Computed values

We ran hybrid DFT (HSE06) on orthorhombic Mn3Ir4Ga (Pmmm) ((001)-plane biaxial strain: -1.6%) and found that its calculated energy gap is 0.00 eV.
When monoclinic HfSn2S4Se2 (Cm) is calculated with rev-vdW-DF2 (remark: doubtful: the gap is so narrow that the bands may be inverted), the average electron effective mass is 0.49 m0.
We ran TM on monoclinic Nb2MoTe6 (C2/m) (remark: doubtful) and found that its electronic DOS in a window of about ±0.2 eV centered on the Fermi energy is 0.343 states/eV per atom.
When ZrNi2Si2 (I4/mmm) (+2% biaxial strain in the (100) plane, other dimensions held) is calculated with DFT (r2SCAN), the mean distance to the closest neighbouring atom is 2.407 Å, the shortest Si–neighbor distance in the first coordination shell is 2.277 Å and the longest Si bond length in the first coordination shell is 2.374 Å.
When BaCdCu2P2 (P-3m1) is calculated with SevenNet-0 (machine-learned potential) (remark: without LO-TO splitting), the top zone-centre optical mode is 233 cm-1.
We ran DFT (PBEsol) on orthorhombic Ti5Ru6 (Immm) and found that its calculated energy gap is 0.00 eV.
We ran DFT (PBEsol) on orthorhombic MgIrSn2 (Cmcm) and found that its reflectance at 589 nm is 54.61 %, its refractive index n (λ = 589 nm) is 3.603, its optical constant k at λ = 589 nm is 3.251, its refractive index n (λ = 193 nm) is 1.125 and its optical constant k at λ = 193 nm is 2.472.
When orthorhombic Sn4S3Te (Amm2) is calculated with WC, the calculated energy gap is 0.00 eV.